Calculated properties

Within DFT-HSE06, Sr2B4SnPbS12 (P-1) (remark: doubtful: it includes the strain energy of another functional's geometry) is found to have an excess enthalpy over a mechanical mixture of R-3 SrB2PbS6 and R-3 SrB2SnS6 of -1.125 meV atom⁻¹.